Q: What does HSE06 hybrid DFT give for Cr substituting for B (CrB) in cubic silver tetracyanoborate (AgBC4N4) (P-43m) (substituted fraction x = 1/4)?
A: The calculated widest band gap in the vicinity of the Fermi level is 1.826 eV, the calculated energy gap between occupied and unoccupied states is 1.074 eV, the cell spin magnetic moment is 3 μB and the maximum local spin moment is 2.806 μB.

Task: estimate the DFT (PBEsol) result for tetragonal PdFeOTe (P4/nmm).
Answer: total magnetic moment per atom 0.78 μB per atom

Task: estimate the vdW-DF2 result for a sheet of Nb2AgF12 (P-1) (2 layers).
Answer: density of states within about 0.2 eV of the Fermi energy 0.376 states/eV per atom

Q: What does r2SCAN+D3(BJ) give for Zr2O2TeS (Cm)?
A: The heat of formation is -2.44 eV/atom.

Q: What does r2SCAN meta-GGA give for Au substituting for Co (AuCo) (site 2 of 2) in orthorhombic Ru3Co2NiCu2 (C222) (substituted fraction x = 1/8)?
A: The density of states within about 0.4 eV of the Fermi energy is 1.002 states/eV per atom, the spin polarization around the Fermi energy is -15.92 %, the cell spin magnetic moment is 23.44 μB and the maximum local spin moment is 1.961 μB.

Q: What does DFT (PBEsol) give for a (010)-oriented surface of orthorhombic Ti6Ir5 (Cmmm) (12.7 Å thick)?
A: The density of states within about 0.2 eV of the Fermi energy is 0.798 states/eV per atom.

Q: What does DFT-LDA give for La4YSe5 (I4/mmm) (remark: doubtful: it includes the strain energy of another functional's geometry)?
A: The heat of formation is -1.98 eV/atom.

Q: What does r2SCAN+rVV10 give for V substituting for W in a sheet of Ag2WSe4 (1 in 4)?
A: The calculated widest band gap in the vicinity of the Fermi level is 1.117 eV and the calculated energy gap between occupied and unoccupied states is 0.000 eV.